Computed values

Si(100)-(2×1), with one Br on each dimer atom, etch step (*Si)2(*SiBr)SiBr + Br2(g) → (*Si)2SiBr2 + *SiBr2 (Br2 breaking the Si-Si dimer bond), 1.18 nm² cell by transition-state theory on HSE06-D3(BJ)//r2SCAN+rVV10 with a ωB97M-V cluster correction (remark: r2SCAN+rVV10 missed its lab check on barriers; a lower path may exist) -> log10 of the rate of crossing the barrier in s⁻¹ (from the gas at 1 Torr, per free site, 25 °C) -15.1, log10 of the rate of crossing the barrier in s⁻¹ (from the gas at 1 Torr, per free site, 250 °C) -7.8, log10 of the rate of crossing the barrier in s⁻¹ (from the gas at 1 Torr, per free site, 600 °C) -3.8, log10 of the rate constant of crossing the barrier in s⁻¹ (from the adsorbed state, 25 °C) -7.9, log10 of the rate constant of crossing the barrier in s⁻¹ (from the adsorbed state, 250 °C) 0.6